Calculated properties

[transition-state theory on r2SCAN+rVV10] isolated Nb adatom on Os(0001) at an A step (square microfacet) (remark: this method missed its lab check on barriers): rate constant k(25 °C) per path for descent of the step by hopping = 1e-05 s⁻¹, rate constant k(100 °C) per path for descent of the step by hopping = 0.032 s⁻¹, rate constant k(250 °C) per path for descent of the step by hopping = 330 s⁻¹, rate constant k(400 °C) per path for descent of the step by hopping = 54000 s⁻¹
[transition-state theory on RPBE with r2SCAN+rVV10's prefactor] lone Pt adatom on stepped Au(111) at the B step (triangular microfacet) (remark: the same calculation in r2SCAN+rVV10 missed its lab check on barriers; the adatom is metastable, as it's lower once it enters or rearranges the surface): rate constant k(25 °C) per path for descent of the step by hopping = 22 s⁻¹, rate constant k(100 °C) per path for descent of the step by hopping = 3600 s⁻¹, rate constant k(250 °C) per path for descent of the step by hopping = 1.2e+06 s⁻¹, rate constant k(400 °C) per path for descent of the step by hopping = 2.9e+07 s⁻¹
[transition-state theory on RPBE with PBEsol's prefactor] lone Zr adatom on stepped Pt(111) at the B step (triangular microfacet) (remark: the same calculation in r2SCAN+rVV10 missed its lab check on barriers; the adatom is metastable, as it's lower once it enters or rearranges the surface; the program warned about an electronic state): rate constant k(25 °C) per path for descent of the step by hopping = 1100 s⁻¹, rate constant k(100 °C) per path for descent of the step by hopping = 81000 s⁻¹, rate constant k(250 °C) per path for descent of the step by hopping = 1.1e+07 s⁻¹, rate constant k(400 °C) per path for descent of the step by hopping = 1.6e+08 s⁻¹
[transition-state theory on PBEsol with r2SCAN+rVV10's prefactor] a single Al adatom at an A step (with a square microfacet) of Zn(0001) (remark: the same calculation in r2SCAN+rVV10 missed its lab check on barriers; the adatom is metastable, as it's lower once it enters or rearranges the surface; only a scale, as the barrier is under 3 kT): rate constant k(250 °C) per path for descent of the step by hopping = 1.2e+11 s⁻¹, rate constant k(400 °C) per path for descent of the step by hopping = 2.2e+11 s⁻¹
[transition-state theory on RPBE with PBEsol's prefactor] lone Mn adatom on stepped Rh(111) at the B step (triangular microfacet) (remark: the same calculation in r2SCAN+rVV10 missed its lab check on barriers): rate constant k(25 °C) per path for descent of the step by hopping = 1100 s⁻¹, rate constant k(100 °C) per path for descent of the step by hopping = 83000 s⁻¹, rate constant k(250 °C) per path for descent of the step by hopping = 1.1e+07 s⁻¹, rate constant k(400 °C) per path for descent of the step by hopping = 1.7e+08 s⁻¹
[transition-state theory on PBEsol with r2SCAN+rVV10's prefactor] lone Mo adatom on stepped Ag(111) at the B step (triangular microfacet) (remark: the same calculation in r2SCAN+rVV10 missed its lab check on barriers; the adatom is metastable, as it's lower once it enters or rearranges the surface): rate constant k(25 °C) per path for descent of the step by hopping = 1300 s⁻¹, rate constant k(100 °C) per path for descent of the step by hopping = 84000 s⁻¹, rate constant k(250 °C) per path for descent of the step by hopping = 9.8e+06 s⁻¹, rate constant k(400 °C) per path for descent of the step by hopping = 1.4e+08 s⁻¹
[transition-state theory on PBEsol] isolated Bi adatom at a close-packed step edge of V(110) (remark: the same calculation in r2SCAN+rVV10 missed its lab check on barriers; the adatom is metastable, as it's lower once it enters or rearranges the surface): rate constant k(25 °C) per path for descent of the step by hopping = 1.2e-05 s⁻¹, rate constant k(100 °C) per path for descent of the step by hopping = 0.032 s⁻¹, rate constant k(250 °C) per path for descent of the step by hopping = 270 s⁻¹, rate constant k(400 °C) per path for descent of the step by hopping = 40000 s⁻¹
[transition-state theory on r2SCAN+rVV10] a single Al adatom at a B step (with a triangular microfacet) of Mg(0001) (remark: this method missed its lab check on barriers; the adatom is metastable, as it's lower once it enters or rearranges the surface): rate constant k(25 °C) per path for descent of the step by hopping = 510000 s⁻¹, rate constant k(100 °C) per path for descent of the step by hopping = 1e+07 s⁻¹, rate constant k(250 °C) per path for descent of the step by hopping = 3.2e+08 s⁻¹, rate constant k(400 °C) per path for descent of the step by hopping = 2.2e+09 s⁻¹